At the HSE06 level, Cd3SSeTe(10-10) surface (space group No. 186) (3.8 Å thick film) shows an average nearest-neighbor distance ⟨dNN⟩ of 2.554 Å, a film thickness (nucleus to nucleus) of 2.789 Å and a shortest interatomic distance d_min of 2.460 Å.
At the r²SCAN+SOC level, the (110) surface of L10 CoNi (space group P4/mmm) (3.4 Å film) (remark: doubtful) shows a WF of 4.73 eV.
At the MACE-MPA-0 (machine-learned potential) level, Au5CuSn6(11-20) surface (space group No. 162) (7.4 Å thick film) shows a specific surface energy of 0.49 J m-2.
According to r²SCAN, Co-site Ni (NiCo) in CoFeGaHf (space group No. 216) (1 of 8 replaced) has a DOS within ~0.4 eV of EF of 0.456 states/eV per atom.
At the GGA-PBEsol level, a neutral Cu vacancy (VCu) (next to 4 Cu, 4 Mo and 4 Pt) in Cu3Mo3Pt2 (space group No. 115) (supercell size: 32 atoms, reference: pure elements) shows an E_form of 1.45 eV.
At the r²SCAN+rVV10 level, InRu4Sc5 (space group No. 123) shows an E_form of -0.62 eV/atom.
According to GGA-PBEsol, AuPd8Sn6(11-20) surface (space group No. 148) (7.8 Å thick film) has a WF of 4.52 eV.
According to LDA, the neutral S self-interstitial (S_i) in PdS4Zr2 (space group No. 141) (28-atom simulation cell) has a calculated gap between the highest occupied and lowest unoccupied levels of 0.000 eV.
At the MVS level, MnCoSe2 (space group P-4m2) shows a DOS within ~0.2 eV of EF of 0.753 states/eV per atom, a Fermi velocity averaged over the Fermi surface of 3.051 10⁵ m/s, a spin polarisation in the vicinity of the Fermi level of -14.03 % and a maximum site-projected spin moment of 3.864 μ_B.
According to WC, the (100) surface of epsilon1-Cu3Ge (space group Pmmn) (8.3 Å film) has a DOS within ~0.2 eV of EF of 0.265 states/eV per atom.
At the r²SCAN level, AuIn (space group No. 194) shows a DOS within ~0.2 eV of EF of 0.403 states/eV per atom and a Fermi velocity averaged over the Fermi surface of 10.80 10⁵ m/s.
At the HSE06 level, a (100) film of CaPdAgSi2 (about 10 Å thick, with Cu for the outermost Ag) shows a calculated energy band gap of 0.00 eV.